Within rev-vdW-DF2//r²SCAN+rVV10, the reaction Hf* + 4 F* + 2 Ga(NMe2)3(g) → Hf vacancy + HfF2(NMe2)2(g) + 2 GaF(NMe2)2(g) at a top Hf atom (originally bonded to 6 F; already out on the surface, 6.3 Å from its lattice site) on surface-fluorinated monoclinic HfO2(-111) (F coverage: 18.3 atoms/nm²) (rebuilt surface, 1.31 nm² simulation cell) (remark: r2SCAN+rVV10 missed its lab check on which materials etch; the surface has many rebuilt forms, and lower ones may exist; the surface is metastable, as it has a lower form) is found to have an overall energy of reaction per atom etched of 2.79 eV.

The etch reaction AlF3(s) + H2O(g) → AlF2(OH)(g) + HF(g) of AlF3(s) in R-3c was studied in HSE06-D3(BJ)//r²SCAN+rVV10 (remark: only r2SCAN+rVV10 has a lab check's verdict), where its overall energy of reaction per atom etched equals 3.56 eV.

The reaction Sn* + 4 F* + 2 HI(g) → Sn vacancy + SnF2I2(g) + 2 HF(g) at a top Sn atom (originally bonded to 6 F) on (001)-oriented SnF4 surface (in-plane supercell area: 1.65 nm2) was studied in HSE06-D3(BJ)//r²SCAN+rVV10 (remark: r2SCAN+rVV10 missed its lab check on which materials etch), where its overall energy of reaction per atom etched equals 2.41 eV.

Within HSE06-D3(BJ)//r²SCAN+rVV10, the reaction Zr* + 4 F* + 4 SiH4(g) → Zr vacancy + ZrH4(g) + 4 SiH3F(g) at a top Zr atom (originally bonded to 6 F) on amorphous ZrF4 (in-plane supercell area: 1.39 nm2) (remark: r2SCAN+rVV10 missed its lab check on which materials etch; one site of one small amorphous model) is found to have an overall energy of reaction per atom etched of 7.68 eV.

The etch reaction 1/2 Ga2O3(s) + 3 CH3SH(g) → Ga(SCH3)3(g) + 1.5 H2O(g) of Ga2O3(s) in C2/m was studied in r²SCAN+rVV10, where its overall energy of reaction per atom etched equals 0.74 eV.

The reaction Zr* + 4 F* + 3 H2O(g) → Zr vacancy + ZrF(OH)3(g) + 3 HF(g) at a top Zr atom (originally bonded to 6 F) on β-ZrF4(100) (1.54 nm² cell) was studied in HSE06-D3(BJ)//r²SCAN+rVV10 (remark: r2SCAN+rVV10 missed its lab check on which materials etch), where its overall energy of reaction per atom etched equals 4.69 eV.